First-principles data

## bare Ru(0001), reaction [C4H7O]* + Hf(NMe2)4 → NMe2* + [C4H7O]Hf(NMe2)3* (Hf(NMe2)4 = tetrakis(dimethylamido)hafnium) at a full inhibitor layer of butanal (bound by butanal → C4H7O* + ½ H2; 3.8 per nm²), less one molecule per cell,, 1.57 nm² cell
optB88-vdW//r2SCAN+rVV10 results
remark: not checked against measurements; from a constrained structure, not a true saddle
ΔE‡ relative to the separated reactants: -0.32 eV
Ea from the adsorbed state: 0.56 eV

## wurtzite GaN co-doped with Ca (8.33% of cation sites) and Si (8.33% of cation sites), stress-free, one quasi-random Ga40Ca4Si4N48 cell, single domain
PBEsol results
remark: not checked against measurements
e33: 0.77 C/m²
e31: -0.39 C/m²
e15: -0.33 C/m²
piezoelectric modulus e31,f of a laterally clamped film: -0.63 C/m²